Computed values

At the mBEEF level, SnZn3Te4 (P-43m) shows a density of states within about 0.2 eV of the Fermi level of 0.146 states/eV per atom.
According to PBEsol, Ca2AuCuP2 (P-6m2) (biaxially strained by -0.5% in the (10-10) plane) has a density of states within about 0.2 eV of the Fermi level of 0.223 states/eV per atom, an energy relative to the unstrained cell of 0.398 meV/atom and a mean in-plane stress, positive in tension of -0.716 GPa.
According to PBEsol, BaCdGa3 (I-4m2) has a density of states within about 0.2 eV of the Fermi level of 0.338 states/eV per atom, a shear modulus (Hill average) of 30.73 GPa, a Young's modulus (Hill average) of 76.86 GPa, an elastic constant C11 of 81.09 GPa, an elastic constant C12 of 27.37 GPa and an elastic constant C13 of 40.93 GPa.
At the HSE12 level, SrAuCuGe2 (I-4m2) (biaxially strained by +2.25% in the (001) plane) shows a density of states within about 0.2 eV of the Fermi level of 0.268 states/eV per atom, an energy relative to the unstrained cell of 7.674 meV/atom and a mean in-plane stress, positive in tension of 2.653 GPa.
According to LDA, TaWV2C4 (P2/m) has a density of states within about 0.2 eV of the Fermi level of 0.452 states/eV per atom.
At the SCAN level, InSn (P4/mmm) shows a density of states within about 0.2 eV of the Fermi level of 0.550 states/eV per atom, a Drude plasma energy (mean over directions) of 9.608 eV, a Drude plasma energy (in the basal plane) of 10.01 eV, a Drude plasma energy (along c) of 8.759 eV, a resistivity times mean free path, ρλ (mean over directions) of 7.599 10⁻¹⁶ Ω m² and a resistivity times mean free path, ρλ (in the basal plane) of 7.159 10⁻¹⁶ Ω m².
According to LDA, Y4GaPS2 (P2/m) has a density of states within about 0.2 eV of the Fermi level of 0.296 states/eV per atom.
According to optB88-vdW, BaPdPt2O6 (Cmmm) (using the SrPdPt2O6 cell parameters) has a density of states within about 0.2 eV of the Fermi level of 0.253 states/eV per atom.
At the PBEsol level, 1T-VSe2 (P-3m1) (-0.8% biaxial strain in the (0001) plane) shows a density of states within about 0.2 eV of the Fermi level of 0.665 states/eV per atom, a mean Fermi velocity of 3.052 10⁵ m/s, a spin polarisation near the Fermi level of 0.26 % and a largest spin moment on one atom of 0.466 μB.
At the r2SCAN+SOC level, TaNb3 (Cmcm) shows a density of states within about 0.2 eV of the Fermi level of 1.430 states/eV per atom.
According to HSE12+SOC, WV3N4 (Cmm2) has a density of states within about 0.2 eV of the Fermi level of 0.157 states/eV per atom.
At the v2-sregTM level, MoRh (P4/mmm) shows a density of states within about 0.2 eV of the Fermi level of 0.525 states/eV per atom and a mean Fermi velocity of 7.193 10⁵ m/s.
At the revTPSS level, Ti2TaGe2Si4 (C222) shows a density of states within about 0.2 eV of the Fermi level of 0.293 states/eV per atom.
According to r2SCAN, TaNiTi2 (P4/mmm) has a density of states within about 0.2 eV of the Fermi level of 0.805 states/eV per atom, a mean Fermi velocity of 2.585 10⁵ m/s, a Drude plasma energy (mean over directions) of 3.449 eV, a Drude plasma energy (in the basal plane) of 3.591 eV, a Drude plasma energy (along c) of 3.146 eV and a resistivity times mean free path, ρλ (mean over directions) of 14.27 10⁻¹⁶ Ω m².
According to optB88-vdW, Sn2S3Te (Pm) (using the W2S3Te cell parameters) has a density of states within about 0.2 eV of the Fermi level of 0.384 states/eV per atom.
At the PBEsol level, ZrMoN (P4/nmm) (+1% uniaxial strain along [110]) shows a density of states within about 0.2 eV of the Fermi level of 0.427 states/eV per atom, a Drude plasma energy (mean over directions) of 5.181 eV, a resistivity times mean free path, ρλ (mean over directions) of 11.57 10⁻¹⁶ Ω m², an energy relative to the unstrained cell of 1.870 meV/atom and a uniaxial stress, positive in tension of 4.441 GPa.
At the M06-SX level, 1T-SiTe2 (P-3m1) (+2.4% biaxial strain in the (0001) plane) shows a density of states within about 0.2 eV of the Fermi level of 0.302 states/eV per atom and a mean Fermi velocity of 4.760 10⁵ m/s.
According to PBEsol+SOC, SrRuIrS6 (P312) has a density of states within about 0.2 eV of the Fermi level of 0.553 states/eV per atom.
At the PBEsol level, antiperovskite Ca3AuN shows a density of states within about 0.2 eV of the Fermi level of 0.510 states/eV per atom.
At the OFR2 level, W8Pd (I4/mmm) shows a density of states within about 0.2 eV of the Fermi level of 0.823 states/eV per atom.
At the r2SCAN+SOC level, La2Cr2O3Se2 (I4/mmm) (using the La2Cr2O3S2 cell parameters) shows a density of states within about 0.2 eV of the Fermi level of 0.238 states/eV per atom, a largest spin moment on one atom of 3.703 μB and a largest orbital moment on one atom, in size of 0.018 μB.
At the HISS level, YCo2NiB (P4/mmm) (using the YRh2NiB cell parameters) shows a density of states within about 0.2 eV of the Fermi level of 0.298 states/eV per atom, a spin polarisation near the Fermi level of -24.11 % and a largest spin moment on one atom of 2.111 μB.
At the HSE06 level, La2ZnAl3 (R-3m) shows a density of states within about 0.2 eV of the Fermi level of 0.487 states/eV per atom.
At the r2SCAN level, RuGeSi (P-62m) shows a density of states within about 0.2 eV of the Fermi level of 0.681 states/eV per atom.